Simulation summary

Compound & System & Method & Remark & Result \\
\hline
amorphous In$_{0.4}$O$_{0.6}$ & Gd replacing In (GdIn), site-averaged, E$_F$ at VBM, referenced to hcp Gd and tetragonal In & DFT (r2SCAN) & the same calculation in HSE06 failed its lab check; a learned potential made the glass & formation energy (charge +1) -4.62 eV; formation energy (charge 0) -4.60 eV \\
amorphous Si$_{0.63}$Y$_{0.25}$Al$_{0.12}$O$_{1.25}$N$_{0.37}$ & - & r2SCAN+rVV10 & a learned potential made the glass & mean Born charge (Al) 2.78 e; mean Born charge (N) -2.24 e; mean Born charge (O) -1.94 e; mean Born charge (Si) 3.20 e; mean Born charge (Y) 3.69 e \\
amorphous Zr87Hf13 oxide & - & r2SCAN+rVV10 & a learned potential made the glass & harmonic heat capacity (500 K) 0.498 J/(g K); harmonic heat capacity (600 K) 0.514 J/(g K) \\
amorphous SiO2 & Tl on Si's site & hybrid DFT (HSE06) & this method failed its lab check; a learned potential made the glass; HSE06 spreads holes too much in silica & standard deviation over sites of the transition level above valence band (0/-1) 0.17 eV; standard deviation over sites of the transition level above valence band (-1/-2) 0.52 eV \\
amorphous As$_{47}$S$_{41.3}$Se$_{11.7}$ & - & a learned potential & - & density 3.410 g/cm³; number density 35.610 atoms/nm³; mean coordination 2.475 \\
amorphous Y2O3 & interstitial Na, mean over sites & hybrid DFT (HSE06) & this method failed its lab check; a learned potential made the glass; the carrier often lies away from the defect & transition level above valence band (+1/0) 4.65 eV; transition level below conduction band (+1/0) 0.54 eV \\
amorphous SiO$_2$/Y$_2$O$_3$-doped HfO$_2$ (11.9 mol% SiO$_2$ and 8.1 mol% Y$_2$O$_3$) & - & r2SCAN+rVV10 & a learned potential made the glass & mean Born charge (Hf) 4.86 e; mean Born charge (O) -2.38 e; mean Born charge (Si) 3.47 e; mean Born charge (Y) 3.95 e \\
amorphous Si$_{39}$Te$_{35}$Ge$_{26}$ & - & r2SCAN with HSE06's shift & a learned potential made the glass; this method failed a lab check: Tauc gap, between like materials & calculated Tauc gap 0.763 eV \\
amorphous S$_{67.8}$Ge$_{23}$Te$_{9.2}$ & - & r2SCAN+D3 & a learned potential made the glass & formation energy -0.168 eV/atom \\
amorphous In$_2$O$_3$-Ga$_2$O$_3$-SiO$_2$ (21.4 mol% SiO$_2$ and 19.6 mol% Ga$_2$O$_3$, balance In$_2$O$_3$) & - & r2SCAN with HSE06's shift & a learned potential made the glass & refractive index at 633 nm 1.993 \\
amorphous SiO$_2$-Al$_2$O$_3$-B$_2$O$_3$ (20.9 mol% Al$_2$O$_3$ and 5.7 mol% B$_2$O$_3$, balance SiO$_2$) & - & r2SCAN+rVV10 & a learned potential made the glass & harmonic heat capacity (100 K) 0.260 J/(g K); harmonic heat capacity (150 K) 0.419 J/(g K); harmonic heat capacity (200 K) 0.554 J/(g K); harmonic heat capacity (250 K) 0.667 J/(g K); harmonic heat capacity (300 K) 0.762 J/(g K); harmonic heat capacity (400 K) 0.904 J/(g K) \\
amorphous Se$_{74}$Sb$_{26}$ & - & r2SCAN+rVV10 & a learned potential made the glass & harmonic heat capacity (100 K) 0.211 J/(g K); harmonic heat capacity (150 K) 0.242 J/(g K); harmonic heat capacity (200 K) 0.255 J/(g K); harmonic heat capacity (250 K) 0.263 J/(g K); harmonic heat capacity (300 K) 0.267 J/(g K); harmonic heat capacity (400 K) 0.271 J/(g K) \\
amorphous Si$_{0.75}$Zr$_{0.25}$O$_{0.69}$N$_{0.88}$ & - & r2SCAN+rVV10 & a learned potential made the glass; this method failed its lab check; its conductivities tend to be low & Allen-Feldman thermal conductivity at 300 K 0.920 W/(m K); thermal diffusivity at 300 K 0.450 mm²/s \\
amorphous Al$_2$O$_3$-Y$_2$O$_3$-SiO$_2$-Ta$_2$O$_5$ (27.6 mol% SiO$_2$, 23.3 mol% Y$_2$O$_3$ and 12.1 mol% Ta$_2$O$_5$, balance Al$_2$O$_3$) & - & a learned potential & - & density 4.368 g/cm³; number density 76.949 atoms/nm³; mean coordination of the cations 5.140 \\
glassy Si$_{0.91}$Mg$_{0.09}$O$_{0.244}$N$_{1.111}$ & - & r2SCAN+rVV10 & a learned potential made the glass; this method failed its lab check; its conductivities tend to be low & Allen-Feldman thermal conductivity (600 K) 1.67 W/(m K) \\
amorphous In$_2$O$_3$-SnO$_2$-SiO$_2$-WO$_3$ (40.8 mol% In$_2$O$_3$, 8.5 mol% SiO$_2$ and 7 mol% WO$_3$, balance SnO$_2$) & - & DFT (r2SCAN) & a learned potential made the glass & static dielectric constant 16.554 \\